Task: estimate the r²SCAN molecular dynamics result for the recoil ejection of Hf from the surface of rearranged form of bare monoclinic HfO2(001), then modified (added HCl: 0.9 per nm²) (kick along the outward normal to the Hf atom, which has 5 Hf-O and 1 Hf-Cl bonds to the surface and lies 1.97 Å below the highest atom, 1.06 nm² cell at 0 K, one trajectory after a recoil of 17.58 eV, the departing fragment being the kicked atoms with any ligands that hung on them, less any that have broken away) (remark: may be off, as the trajectory didn't conserve energy well).
Answer: rise of the departing fragment (at 11.8 fs) 0.51 Å, rise of the departing fragment (at 25.3 fs) 1.04 Å, rise of the departing fragment (at 38.8 fs) 1.53 Å, rise of the departing fragment (at 53.8 fs) 2.03 Å, rise of the departing fragment (at 68.8 fs) 2.50 Å and rise of the departing fragment (at 88.3 fs) 3.01 Å